{"compound": "SO2 adsorbed on Si(100)-(2×1), with one OH and one H on each dimer, and every OH on the same side of the row", "system": "coverage 0.85 per nm², intact", "method": "r²SCAN+rVV10", "remark": "at best metastable, as a reacted form is lower in r2SCAN+rVV10", "deformation energy of the substrate [eV]": 0.09, "ΔE_def of the adsorbate [eV]": 0.02, "adsorbate-slab interaction energy, excluding deformation energies [eV]": -0.68, "non-local dispersion part of the adsorption energy [eV]": -0.20, "change in zero-point energy upon adsorption [eV]": 0.04, "highest harmonic vibrational frequency of the adsorbate [cm^-1]": 1304}
{"compound": "indium zinc oxide (amorphous, 1 In per 2 Zn)", "system": "In atom (bonded to 6 O; 2.98 Å from the defect) at interstitial H (charge -1; as a hydroxyl; nearest metals Zn at 2.4 Å, In at 2.4 Å, In at 2.8 Å, Zn at 3.0 Å and In at 3.0 Å)", "method": "HSE06 on r²SCAN geometries", "remark": "such values missed their lab check, which had only other elements; a learned potential made the glass; it may ionize in a larger cell; metals trap two of the electrons, and in HSE06 such forms are almost never as stable as charge +1", "QCC C_Q for In-115 [MHz]": 286}
{"compound": "the aqueous cleavage of the Si-Si bond of Si(SiH3)2(OH)-SiH3 (a cluster model of silicon) by HF2⁻", "system": "2 further explicit waters, etchant at 1 mol/L, associative path", "method": "ωB97M-V/SMD//B3LYP-D4", "remark": "this method missed its lab check", "Gibbs free energy barrier at 25 °C (largest rise from the reactants or any preceding minimum) [kJ/mol]": 73.3, "log10(k_Eyring/s⁻¹) per bond at 25 °C with 1 mol/L etchant": -0.1, "base-10 logarithm of the second-order rate constant per bond in L/(mol·s) from the Eyring equation at 25 °C and infinite dilution": -0.1}
{"compound": "hexagonal La2O3", "space_group": "P-3m1", "system": "Sr on La's site, in its lowest form at each charge", "method": "DFT-HSE06", "remark": "not checked against measurements", "change in defect formation energy at -1.5% volumetric strain under hydrostatic deformation, charge state -1, Fermi level at the VBM [meV]": 22, "change in defect formation energy at +1.5% volumetric strain under hydrostatic deformation, charge state -1, Fermi level at the VBM [meV]": -27, "change in defect formation energy at -2% biaxial strain in the (001) plane for charge state -1, with the Fermi level at the VBM [meV]": 23, "change in defect formation energy at +2% biaxial strain in the (001) plane for charge state -1, with the Fermi level at the VBM [meV]": -168, "ΔEf (q = -1, EF = E_VBM) at -1% strain under uniaxial stress along [100] [meV]": -28, "ΔEf (q = -1, EF = E_VBM) at +1% strain under uniaxial stress along [100] [meV]": -23}
{"compound": "hydroxylated bixbyite In2O3(111) (3.4 bridging OH per nm²) with adsorbed HBr", "system": "coverage 0.56 per nm², reacted: split into Br (on In) and H (on O), 1 Br-H bond opened", "method": "RPBE-D3//r²SCAN+rVV10", "remark": "not checked against measurements; other products may be lower", "reactive adsorption energy relative to the gas-phase molecule (negative = exothermic) [eV]": -1.80}
{"compound": "near-interfacial V_O in an amorphous HfO2/In3GaZn2O8 bilayer, both layers amorphous", "system": "distance to interface 1 = 1.7 Å, in a-In3GaZn2O8, nearest neighbors 1 × Ga, 2 × In, 1 × Zn", "method": "DFT-r2SCAN", "remark": "one site in one model; one charge is only metastable; the glass itself may hold the carrier; a nearby site is lower; a lower state of another sort isn't counted; a lower structure may be missing; the same calculation in HSE06 missed its lab check", "ε(+2/+1) − E_VBM, a-In3GaZn2O8 [eV]": 1.27}
{"compound": "W self-adatom on W(211)", "method": "transition-state theory on PBEsol", "remark": "the same calculation in r2SCAN+rVV10 missed its lab check on barriers", "jump rate per path in the next-easiest direction after the easiest at 25 °C [s⁻¹]": 4.5e-43, "jump rate per path in the next-easiest direction after the easiest at 100 °C [s⁻¹]": 4.4e-32, "jump rate per path in the next-easiest direction after the easiest at 250 °C [s⁻¹]": 1.5e-19, "jump rate per path in the next-easiest direction after the easiest at 400 °C [s⁻¹]": 1.3e-12}
{"compound": "gas-phase dissociative electron attachment e⁻ + AcOtBu → CH3C(O)OC(CH3)2 + CH3⁻", "system": "parent molecule: tert-butyl acetate", "method": "PBE0-D3(BJ)//ωB97X-D3(BJ)", "remark": "not checked against measurements", "0 K thermochemical threshold energy [eV]": 3.61}
{"compound": "As in place of one Ni atom 0.3 Å below the Ni/Si-terminated NiSi(111) surface", "system": "axes b < a < c, As relaxes off the site", "method": "r²SCAN+rVV10 on rescaled rev-vdW-DF2 geometries", "remark": "the same calculation in rev-vdW-DF2 missed its lab check on pure metals; reference state: metastable, as a structure with a displaced host atom lies over 1 eV lower", "impurity segregation energy, E(this site) − E(same site type 4.0 Å deep) [eV]": -3.17}
{"compound": "Si–N bond cleavage by OH⁻ at Si(NH2)2-NH in the Si(NH2)2NH(SiH2NH)2 ring (silicon nitride cluster model) in aqueous solution", "system": "3 additional explicit H₂O, etchant at 1 mol L⁻¹, associative reaction path", "method": "LC-ωPBE-D3(BJ)/SMD//B3LYP-D4", "remark": "this method missed its lab check", "Gibbs energy of the fourth transition state relative to the separated reactants (Si-N breaks and 2 H transfers, 25 °C) [kJ/mol]": 66.3, "ΔG of the product complex vs. separated reactants (25 °C) [kJ/mol]": -22.7}
{"compound": "Ru", "space_group": "P63/mmc", "system": "free-standing 0.43 nm thick (0001) film, 2 atomic layers", "method": "PBEsol + non-self-consistent spin-orbit coupling on rescaled r²SCAN geometries", "g(EF), electronic density of states per atom at the Fermi level [states/(eV atom)]": 1.05}
{"compound": "WC", "space_group": "P-6m2, #187", "system": "structure type WC, shear plane (0001), shear direction [1-100], other σij = 0", "method": "DFT-PBEsol", "shear stress (true) at 15.7% applied shear strain [GPa]": 36.9, "shear stress (true) at 17.5% applied shear strain [GPa]": 36.1, "shear stress (true) at 21% applied shear strain [GPa]": 32.5}
{"compound": "CF3(a) → CF2(a) + F(a) on the Co(0001) facet", "method": "optB88-vdW//rev-vdW-DF2", "remark": "not checked against measurements", "reaction energy with each species adsorbed separately [eV]": -0.66}
{"compound": "melt-quenched amorphous InGaZnO4 (quench rate 270 K/ps)", "system": "In atom (bonded to 6 O at 2.10 to 2.27 Å), quenched, defect-free, sample ID 2", "method": "LAK on r²SCAN geometries", "remark": "such values missed their lab check, which had only other elements; a learned potential made the glass", "QCC C_Q for In-115 [MHz]": -190}
{"compound": "acid hydrolysis of the Si–F bond in Si(SiH3)3–F (a cluster model of halogen-etched silicon) by H3O⁺ in aqueous solution", "system": "1 further explicit water, etchant at 1 mol/L, direct path with no adduct", "method": "DLPNO-CCSD(T)/CBS//B3LYP-D4 plus ωB97M-V/SMD solvation", "remark": "this method missed its lab check; rough, as its top isn't a saddle; with so few waters the separated reactants lie too high, so the etchant seems too reactive", "Gibbs free energy barrier at 25 °C (largest rise from the reactants or any preceding minimum) [kJ/mol]": 104.9, "log10(k_Eyring/s⁻¹) per bond at 25 °C with 1 mol/L etchant": -5.6}
{"compound": "Sn(NMe2)4 adsorbed on amorphous HfO2 with 6.7 OH per nm²", "system": "molecularly adsorbed at 0.84 per nm²", "method": "HSE06-D3//r²SCAN+rVV10", "remark": "not checked against measurements; one small patch, and a learned potential made the glass; at best metastable, as a reacted form is lower in r2SCAN+rVV10; a bond of the surface opens", "electronic adsorption energy ΔE_ads, exothermic negative [eV]": -1.86}
{"compound": "gas-phase DEA reaction CH2FI + e⁻ → CHFI + H⁻", "method": "ωB97M-V//ωB97X-D3(BJ)", "remark": "not checked against measurements", "0 K thermochemical threshold energy [eV]": 3.44}
{"compound": "ZrO2", "space_group": "P42/nmc, #137", "system": "Mn_{i} center", "method": "DFT-r2SCAN", "remark": "a lower state may be missing; this charge state isn't settled", "μ_Mn in the PAW sphere at defect charge state q = -1 [μB]": 2.87}
{"compound": "C2H2* dissociation to CHC* + H* on the Ti5Si3(0001) surface exposing both Si and Ti", "method": "rev-vdW-DF2", "remark": "not checked against measurements; the program warned about an electronic state", "reaction energy with each species adsorbed separately [eV]": -0.62}
{"compound": "amorphous In-Ga-Zn oxide (In:Ga:Zn = 3:2:1)", "system": "O atom (bonded to 3 In and 1 Zn; 3.70 Å from the defect) at interstitial H (charge -1; as H on metal; nearest metals Ga at 1.6 Å, In at 2.5 Å, In at 2.7 Å, Ga at 3.2 Å and Ga at 3.3 Å)", "method": "LAK on r²SCAN geometries", "remark": "such values missed their lab check; a learned potential made the glass; usually not the lowest form at this charge; includes a lasting rearrangement of the glass", "¹⁷O quadrupolar coupling constant C_Q [MHz]": 1.67}
{"compound": "layered hexagonal (held flat) AlN with Nd on 33.3% of the cation sites", "system": "stress-free, one quasi-random Al32Nd16N48 cell", "method": "r²SCAN+rVV10", "remark": "not checked against measurements", "a-axis lattice parameter [Å]": 3.554, "lattice constant c [Å]": 4.862}
{"compound": "CH2C(O)CH2O(a) → CH2C(O)CHO(a) + H(a) on the Cu(111) facet", "method": "harmonic transition-state theory on rev-vdW-DF2", "remark": "this method missed its lab check on barriers", "log10(kf/s⁻¹) at 200 °C": 4.4, "log10(kf/s⁻¹) at 300 °C": 6.0, "log10(kf/s⁻¹) at 400 °C": 7.1, "log10(k_rev/s⁻¹) at 300 °C, per site at unit coverages": 7.5}
{"compound": "gaseous WOCl4(SMe2)⁻", "system": "doublet, anion of: tetrachloro(dimethyl sulfide)oxotungsten", "method": "ωB97X-D3(BJ)", "tungsten–oxygen distance [Å]": 1.675, "shortest W–Cl bond length (central atom to ligand) [Å]": 2.366, "maximum centre-to-ligand W–Cl distance [Å]": 2.388, "tungsten–sulfur distance [Å]": 2.886, "minimum Cl-W-Cl angle [°]": 88, "maximum Cl-W-Cl angle [°]": 159}
{"compound": "Si–O bond cleavage in Si(OSiH3)3-OH (a cluster model of SiO2) by HF2⁻ in aqueous solution", "system": "3 additional explicit H₂O, etchant at 1 mol L⁻¹, associative reaction path", "method": "PBE0-D3(BJ)/SMD//B3LYP-D4", "remark": "this method missed its lab check", "Gibbs free energy barrier at 25 °C (largest rise from the reactants or any preceding minimum) [kJ/mol]": 56.4, "log10(k_Eyring/s⁻¹) per bond at 25 °C with 1 mol/L etchant": 2.9}
{"compound": "the reaction MoCl2* → MoCl* + Cl* on Si-terminated tetragonal MoSi2(112)", "method": "rev-vdW-DF2", "dTS(Mo-Cl), breaking bond [Å]": 2.90, "transition-state imaginary-mode wavenumber with immobile slab atoms, sign dropped [cm^-1]": 98, "net adsorbate charge at the transition state from Bader analysis [e]": -0.87, "change in forward activation energy on including zero-point energy [eV]": -0.02}
{"compound": "β-Si3N4", "system": "Cr_{Si} center, M_tot = 3 μ_B at q = -1, M_tot = 4 μ_B at q = -2", "method": "HISS", "remark": "such values missed their lab check", "E(q = -1, Req of q = -2) − E(q = -1, Req of q = -1) [eV]": 0.86, "Huang–Rhys S of the final charge state -1 after a vertical transition at the geometry of charge state -2": 12, "ħΩ (charge -1, -1/-2 configuration coordinate) [meV]": 63, "E(q = -2, Req of q = -1) − E(q = -2, Req of q = -2) [eV]": 0.84, "Huang–Rhys S of the final charge state -2 after a vertical transition at the geometry of charge state -1": 12, "ħΩ (charge -2, -1/-2 configuration coordinate) [meV]": 60}
{"compound": "clean Rh(111)", "system": "reacted SiMe3Cl (split into C2H6Si (on Rh), CH3 (on Rh) and Cl (on Rh)), surface coverage 1.01 nm⁻²", "method": "r²SCAN on r²SCAN+rVV10 geometries", "remark": "other products may be lower", "Φ_(surface+adsorbate) [eV]": 4.41}
{"compound": "gaseous HfCl2(OMe)2⁺", "system": "doublet, cation of: dichlorodimethoxohafnium", "method": "ωB97X-D3(BJ)", "minimum Hirshfeld α − β electron population of a single OMe ligand": 0.03, "highest single-ligand methoxide spin population (Hirshfeld analysis)": 0.95}
{"compound": "NH2/H-terminated AlN(10-10) (one NH2 on each surface Al, one H on each surface N)", "system": "band of the antisymmetric N-H stretch of hydrogen-bonded NH2 bonded to Al (one mode per cell) at the reacting site after the step N-H* + Hf(NMe2)4 → N-Hf(NMe2)3* + HNMe2, A_cell = 0.9 nm²", "method": "r²SCAN+rVV10", "remark": "noisy force constants; the product may have lower forms", "ν̃_harm [cm^-1]": 3544, "ν̃_harm with H replaced by ²H [cm^-1]": 2604}
{"compound": "indium gallium oxide (amorphous, 3 In per 1 Ga)", "system": "Ga atom (bonded to 4 O; 3.48 Å from the defect) at an O vacancy holding one H (charge -1; as H on metal; the missing O was bonded to 1 In and 2 Ga; nearest metals Ga at 1.8 Å, In at 2.0 Å, Ga at 2.7 Å, Ga at 3.0 Å and Ga at 3.5 Å)", "method": "LAK on r²SCAN geometries", "remark": "such values missed their lab check; a learned potential made the glass; it may ionize in a larger cell; metals trap two of the electrons, and in HSE06 such forms are almost never as stable as charge +1", "C_Q(⁷¹Ga) [MHz]": -14.4}
{"compound": "gas-phase dissociative electron attachment e⁻ + InH2(NMe3) → InH2⁻ + NMe3", "method": "PBE0-D3(BJ)//ωB97X-D3(BJ)", "remark": "not checked against measurements", "0 K thermochemical threshold energy [eV]": -0.57}
{"compound": "gas-phase ion-pair formation e⁻ + SiMe2Et → SiMeEt⁺ + CH3⁻ + e⁻", "method": "B2GP-PLYP-D3(BJ)//ωB97X-D3(BJ)", "remark": "not checked against measurements", "0 K thermochemical threshold energy [eV]": 10.25}